First-principles data

La2NiCu2 (010) in Cmcm, No. 63 was studied in RPBE (remark: on (010), next to Cu and La), where its RPBE energy barrier for N2 dissociation from the molecularly adsorbed state equals 1.18 eV, its E_a(N2(g) dissociative adsorption, RPBE) equals 0.58 eV, its dissociative chemisorption energy of N2 with fragments on neighbouring sites at the RPBE level equals -1.00 eV and its DFT-RPBE transition state energy for dissociative chemisorption of N2 equals 0.58 eV.
Within r2SCAN meta-GGA, CsSc4Fe2Te2 in P4/mmm, No. 123 is found to have a surface energy γ of the lowest-energy face in its most stable termination of 0.24 J/m2.
NaSc6SiBr12 in R-3, No. 148 was studied in r2SCAN meta-GGA, where its mass density equals 3.83 g/cm³, its formation energy ΔE_cp relative to the most competing phases equals 6 meV atom⁻¹ and its atomisation energy per atom equals 4.06 eV atom⁻¹.
Ca12Si3O16(OH)4 in P2_12_12, No. 18 was studied in r2SCAN meta-GGA, where its mass density equals 3.11 g/cm³ and its atomisation energy per atom equals 5.63 eV atom⁻¹.